Simulation summary

PBE+SOC run on GeSi3 in C2 finished: calculated bandgap = 0.0 eV
SCAN run on bcc scandium finished: DOS near EF (about ±0.2 eV) = 2.207 states/eV per atom, Fermi-surface average of vF = 2.434 10⁵ m/s